* Sn$_4$Au$_2$Pd(110) surface in C2/m, 11.7 Å film: r2SCAN+D3(BJ)-ATM (remark: doubtful: it includes the strain energy of another functional's geometry) γ$_{surf}$ 0.96 J/m²